Q: What does MACE-MPA-0 (machine-learned potential) give for ZnMgCd2S2Se2 (P3m1, No. 156) (superlattice with a 2 + 2 repeat)?
A: The volume is 26 Å3/atom.

Q: What does LDA give for PtFe2B3 (Cmcm, No. 63) (remark: not the ground state; doubtful: it includes the strain energy of another functional's geometry)?
A: The enthalpy of formation is -0.3 eV per atom.

Q: What does GGA-PBE give for SnPbGe2P2As2 (Cm) (2 + 2 superlattice) (remark: doubtful: it includes the strain energy of another functional's geometry)?
A: The enthalpy of formation is 0.1 eV per atom.

Q: What does LDA give for Zn2HgCdTe4 (P3m1, No. 156) (superlattice with a 1 + 1 repeat)?
A: The elastic stiffness constant C33 is 94.30 GPa and the elastic stiffness constant C44 is 15.98 GPa.

Q: What does PW91 give for rock-salt CdTe (Fm-3m) (remark: doubtful)?
A: The average DOS within approximately ±0.4 eV of the Fermi level is 0.357 states/eV per atom.

Task: estimate the LDA result for a 2D sheet of VTe2.
Answer: net magnetic moment μ 0.3 μ_B/atom

Task: estimate the LDA result for SiGeN2O (Cm, No. 8) (superlattice with a 2 + 2 repeat).
Answer: me* 0.46 m₀

Task: estimate the PW91 result for ordered Mo0.5W0.5N (P-3m1, No. 164) (superlattice with a 1 + 1 repeat).
Answer: enthalpy of formation -0.4 eV per atom

Q: What does GGA-PBE give for AlCuCo (P3m1, No. 156)?
A: The enthalpy of formation is 0.0 eV per atom.

Q: What does PBE+D3(BJ) give for a 2D sheet of Zn2PBr (remark: doubtful)?
A: The conduction band minimum below the vacuum level is 3.9 eV.

Q: What does r²SCAN give for NbTaHfC3 (P3m1, No. 156)?
A: The volume is 12 Å3/atom.

Task: estimate the PBE+D3(BJ) result for PdPtTe2S2 (Pm, No. 6).
Answer: volume 20 Å3/atom

Task: estimate the vdW-DF2 result for TiHfSiGe (Pmmm, No. 47) (superlattice with a 1 + 1 repeat) (remark: doubtful: it relaxed to a cell whose proportions differ from the given one's by over 8%).
Answer: volume 19 Å3/atom

Task: estimate the GGA-PBEsol result for ZnHgSeTe (R3m, No. 160).
Answer: volume 28 Å3/atom

Task: estimate the GGA-PBEsol result for WTiZrN3 (P3m1, No. 156).
Answer: average DOS within approximately ±0.4 eV of the Fermi level 0.449 states/eV per atom

Q: What does LDA give for a 2D sheet of WSSe (bilayer, 180° twist, Se above a hollow site)?
A: The calculated lowest direct bandgap is 1.201 eV.